a shorted capacitor of polar (Pca21) HfO2 (001) between Mo(110) electrodes, 8 cation planes thick, bcc Mo strained to fit the film, abrupt single-domain model, polarization counted from cubic fluorite, with 1 O removed for each outermost cation at its top interface, polarized toward the top interface by PBEsol with a finer k-mesh on r2SCAN+rVV10 geometries (remark: not checked against measurements; an energy is sensitive to the k-mesh; includes any change in the interface's reconstruction) -> energy of the oxygen-poor interface relative to the stoichiometric one (uncorrected, chemical potential set by O₂ at 0 K) 4.60 eV per O removed